Compound & Symmetry & Case & Theory & Remark & Formation energy with Fermi level in mid gap [eV] \\
\hline
Cd2Si2AsP3 & C2 & P vacancy, site 4c at 0.25 0.24 0.3, in the growth that favours it most & r²SCAN with HSE06 band edges & further charges may be stable & 2.34 \\
In4HgAs4Se & R3m, rhombohedral & F-on-Se substitution, in the growth that favours it most & r²SCAN+rVV10 with HSE06 band edges & - & 0.76 \\
Cd2HgSe3 & Cc, monoclinic & Li-on-Cd substitution, site 4a at 0.0 0.25 0.5, in the growth that favours it most & r²SCAN+rVV10 with HSE06 band edges & - & 0.45 \\
Ca3AlN3 & P21/c & O on N's site, site 4e at 0.34 0.07 0.68, in the growth that favours it most & r²SCAN with HSE06 band edges & - & 0.69 \\
BeCdS2 & Pna21, orthorhombic & S interstitial, in the growth that favours it most & r²SCAN with HSE06 band edges & - & 2.11 \\
ZnAsF5 & C2/c, monoclinic & F vacancy, site 8f at 0.22 0.42 0.46, in the growth that favours it most & r²SCAN with HSE06 band edges & further charges may be stable & 0.39 \\
WSrBa2O6 & R-3, rhombohedral & antisite Sr on the Ba sublattice, in the growth that favours it most & r²SCAN with HSE06 band edges & - & 0.11 \\
barium zirconium oxide & I4/mcm, tetragonal & Ba vacancy, in the growth that favours it most & r²SCAN with HSE06 band edges & - & 0.36 \\
ordered Mg0.25Hg0.25Zn0.5S & I-42m, tetragonal & Mg vacancy, in the growth that favours it most & r²SCAN with HSE06 band edges & - & 1.61 \\
AlZn2O2N & Cmc21, orthorhombic & C-on-N substitution, in equilibrium with the phases into which the crystal would decompose & r²SCAN with HSE06 band edges & further charges may be stable & 4.85 \\
fischesserite AuAg3Se2 & - & F-on-Se substitution, in the growth that favours it most & r²SCAN with HSE06 band edges & - & 0.85 \\
chalcopyrite zinc germanium diphosphide & I-42d, tetragonal & Al-on-Ge substitution, in the growth that favours it most & r²SCAN with HSE06 band edges & - & -0.13 \\
t-zirconium(IV) oxide & - & Sr-on-Zr substitution, in the growth that favours it most & r²SCAN with HSE06 band edges & further charges may be stable & 1.23 \\
TaSr2N3 & C2/c, monoclinic & S-on-N substitution, site 8f at 0.17 0.34 0.37, in the growth that favours it most & r²SCAN with HSE06 band edges & - & 1.42 \\
KAg5S3 & P-62c & Ag vacancy, site 6g at 0.47 0 0, in the growth that favours it most & r²SCAN with HSE06 band edges & - & 0.76 \\
Cu2ZnGeTe4 & I-4 & Zn vacancy, in the growth that favours it most & r²SCAN+rVV10 with HSE06 band edges & - & 0.52 \\